compound & symmetry & case & theory & remark & result & measured \\
\hline
pyrite-type GeN$_{2}$ & - & [111] axis strained uniaxially by -1% & LDA & - & calculated direct band gap 3.197 eV & - \\
AgCuCdSiSe$_{4}$ & I$\bar{4}$ & - & HSE06 & - & calculated direct band gap 1.425 eV; directional harmonic mean hole mass ⟨1/m$_{h}$*⟩⁻¹ 0.361 m0 & - \\
27H-SiC & - & +1% (0001) biaxial strain & r2SCAN & - & calculated direct band gap 3.478 eV & unstrained SiC (cubic, F-43m): smallest direct gap 6.0 eV (300 K) \\
MgCdZn$_{4}$O$_{6}$ & P3 & - & GW (G0W0 from r2SCAN) & - & calculated direct band gap 2.518 eV & - \\
C$_{10}$H$_{10}$F$_{6}$ClN$_{2}$P & C2/m & +3% shear, axes [100] and [010] & HSE06+D3 & doubtful: the differences between the cells may be largely numerical noise or rounding & calculated direct band gap 5.455 eV & - \\
CuGaP$_{2}$Se$_{6}$ & P$\bar{3}$1c & at the lattice parameters of AgGaP$_{2}$Se$_{6}$ & HSE06+D3 & - & calculated direct band gap 1.308 eV & - \\
SnSi2O6 & C222 & - & HSE06@PBE & - & calculated direct band gap 5.209 eV & - \\
InB$_{3}$N$_{2}$As$_{2}$ & Pmm2 & - & rev-vdW-DF2 & - & calculated direct band gap 0.240 eV & - \\
MgCdZn4Se6 & P3m1 & - & RS-DDH & - & calculated direct band gap 2.091 eV & - \\
Ag$_{2}$HfSeO$_{6}$ & Fm$\bar{3}$m & at the lattice parameters of Ag$_{2}$HfTeO$_{6}$ & HSE06 & - & calculated direct band gap 2.497 eV; directional harmonic mean hole mass ⟨1/m$_{h}$*⟩⁻¹ 1.926 m0 & - \\
Na$_{4}$BaAs$_{2}$ & R$\bar{3}$m & +3% (10$\bar{1}$0) biaxial strain, out-of-plane dimension fixed & HSE12 & - & calculated direct band gap 1.186 eV & - \\
tetragonal CaTiO3 & I4/mcm & +1.5% uniaxial strain along [110] & AM05 & - & calculated direct band gap 2.229 eV & unstrained CaTiO3 (orthorhombic perovskite, Pnma): smallest direct gap 3.5 eV (Gamma-Gamma, approximate) \\